Calculated properties

Al4AsPSb2 in Pm, #6
functional: PET-MAD-S 1.6 (machine-learned potential)
remark: without LO-TO splitting
highest phonon wavenumber at q = 0 (without LO–TO splitting): 398 cm⁻¹

Pb4AuCo in I422, #97
functional: MACE-MPA-0 (machine-learned potential)
remark: without LO-TO splitting
highest phonon wavenumber at q = 0 (without LO–TO splitting): 115 cm⁻¹